Formula	System	Method	Remark	ΔE_rxn per atom removed (overall reaction) [eV]
α-AlF3(11-20)	reaction Al* + 3 F* + 3 H(Me2amd)(g) → Al vacancy + Al(Me2amd)3(g) + 3 HF(g) (Me2amd = N,N'-dimethylacetamidinate) at a top Al atom (originally bonded to 5 F), 1.39 nm^2 surface supercell	r²SCAN+rVV10	this method missed its lab check on which materials etch	5.22